Calculated properties

We ran DFT-r2SCAN on Cu2Zn (I41/amd) and found that its imaginary dielectric function ε_2 (interband only) at 0.5 eV is 52, its imaginary dielectric function ε_2 (interband only) at 0.75 eV is 13, its imaginary dielectric function ε_2 (interband only) at 1 eV is 6.1, its imaginary dielectric function ε_2 (interband only) at 1.25 eV is 3.8, its imaginary dielectric function ε_2 (interband only) at 1.5 eV is 3.2 and its imaginary dielectric function ε_2 (interband only) at 2 eV is 1.9.